According to MACE-MPA-0 (machine-learned potential), Mg2HfGeO6 [R3] (R3 order with 23% unlike pairs) has an energy difference ΔE with respect to the R3 arrangement having 46% dissimilar-atom pairs of 60.22 meV per atom.